Calculated properties

r2SCAN+rVV10 gives RaSr2P2 in P-3m1 a principal component of the electric field gradient at the radium site of 1.00 ×10²¹ V/m², a ηQ(Ra) of 0.00, a principal component of the electric field gradient at the strontium site of 4.21 ×10²¹ V/m², a ηQ(Sr) of 0.00, a Sr quadrupolar coupling magnitude of 31.0 MHz and a position of the highest-frequency peak in the strontium NQR spectrum of 5.17 MHz. HSE06 predicts that Zr2(PO4)2(SO4) in Pc has a calculated lowest direct bandgap of 6.26 eV and a calculated fundamental gap including spin–orbit effects of 6.22 eV. r2SCAN+U shifted to the HSE06 gap predicts that Ca2CoPoO6 in P21/c has a long-wavelength refractive index of 2.31, a clamped-ion dielectric permittivity ε(∞) of 5.35, an index of refraction at 589 nm of 2.70, a Δn (long-wavelength limit) of 0.024, a birefringence at a wavelength of 589 nm of 0.073 and an energy at which direct absorption first reaches 1 per micrometre of 1.81 eV. r2SCAN predicts that CaRhPt in Imma has a G of 69.9 GPa, a Young's modulus E of 181 GPa, a Poisson's ratio (μ) of 0.29, a theoretical density of 10.4 g/cc, a bulk modulus of 145 GPa and a universal anisotropy factor AU of 0.29. r2SCAN predicts that Ca2CuP in Amm2 has a bare conduction-electron plasma energy Ep of 1.49 eV, a minimum unscreened ħω_p over polarizations of 1.06 eV, a lowest plasmon excitation energy of 13.12 eV, a percentage of solar radiation absorbed by an opaque slab of 62 %, a visible transmittance T_vis at a film thickness of 10 nm of 40 % and a hyperbolic spectral bandwidth Δ(ħω) of 0.00 eV. HSE06 gives CeBrCl2 in P21/m a calculated lowest direct bandgap of 4.62 eV. r2SCAN+rVV10 predicts that Na5BiTe4 in Immm has a CBM effective mass of 0.28 m_0. r2SCAN+rVV10 predicts that CsAg2AuS2 in C2/m has an average QTAIM atomic volume of Cs of 36.9 Å³, an average QTAIM atomic volume of Ag of 24.7 Å³, an average QTAIM atomic volume of Au of 29.2 Å³ and an average QTAIM atomic volume of S of 27.0 Å³. r2SCAN+U+rVV10 gives CeMnInCl6 in P-31c a Mn–Cl nearest-neighbor distance of 2.55 angstrom, a Ce–Cl nearest-neighbor distance of 2.76 angstrom and an In–Cl nearest-neighbor distance of 3.13 angstrom. r2SCAN predicts that Ti3Nb2Al3 in Immm has a volume per atom of 16.7 Å3/atom. HSE06 predicts that NdSiBO5 in P31 (remark: 4f levels left out) has a calculated lowest direct bandgap of 7.25 eV. r2SCAN predicts that Mg2ZnGa3 in Cm has a reflectivity (450 nm) of 74 %, a reflectivity (550 nm) of 70 %, a reflectivity (633 nm) of 68 % and a reflectivity (650 nm) of 68 %.